Computed values

Q: What does EAM (force field) give for intermetallic Pt5Au in No. 123?
A: The wavenumber of the lowest-lying optical phonon at the Brillouin zone centre (negative if imaginary) is 42.45 1/cm.

Q: What does HSE12s give for intermetallic Ru2CuAl3 in No. 65?
A: The wavenumber of the lowest-lying optical phonon at the Brillouin zone centre (negative if imaginary) is 149.5 1/cm.

Task: estimate the DFT-r2SCAN result for Ag2ZnSiSSe3 in No. 8.
Answer: wavenumber of the lowest-lying optical phonon at the Brillouin zone centre (negative if imaginary) 40.83 1/cm

Task: estimate the DFT-PBEsol result for Li2ZnSiS4 in No. 121.
Answer: wavenumber of the lowest-lying optical phonon at the Brillouin zone centre (negative if imaginary) 105.8 1/cm, average ε_∞ 4.858, long-wavelength refractive index n_∞ averaged over polarisation directions 2.204 and optical anisotropy Δn (n_e − n_o) -0.148